Calculated properties

AM05 run on InGaAl2N4 (space group I-42m), In_Al^{×}, 40-atom supercell, referenced to the pure elements (remark: doubtful: it includes the strain energy of another functional's geometry) finished: formation energy E_f = 3.07 eV
DFT-PBEsol run on A-type plutonium sesquioxide, H_i^{×}, oxygen-rich, 30 atoms/cell finished: formation energy E_f = 0.04 eV
hybrid DFT (HSE06) run on Ga6N5As (space group Cm), neutral Ga vacancy (site 2 of 6), 24-atom cell, from the pure elements (remark: doubtful: it includes the strain energy of another functional's geometry) finished: formation energy E_f = 2.37 eV
WC run on barium aluminum niobate (space group P4/mmm), v_Nb^{×}, 40-atom supercell, referenced to the pure elements (remark: doubtful: it includes the strain energy of another functional's geometry) finished: formation energy E_f = 14.61 eV
MACE-MPA-0 (machine-learned potential) run on Y2Co4Si3P (space group P4mm), H_i^{×}, 40-atom supercell, referenced to the pure elements finished: formation energy E_f = 0.16 eV
DFT-PBEsol run on MgCd3S3Te (space group Cm), neutral Cd vacancy (site 5 of 6), 32-atom cell, from the pure elements finished: formation energy E_f = 3.12 eV
r²SCAN+rVV10 run on Ga2AlPAs2 (space group P3m1), v_As^{×} (site 3 of 4), 48-atom supercell, referenced to the pure elements (remark: doubtful: it includes the strain energy of another functional's geometry) finished: formation energy E_f = 4.34 eV
DFT (r2SCAN) run on TiVInC (space group P6_3mc), Va_In^{×}, 32-atom supercell, referenced to the pure elements (remark: doubtful: the cells may be in different spin or electronic states, so their differences needn't come from the stated change) finished: formation energy E_f = 1.96 eV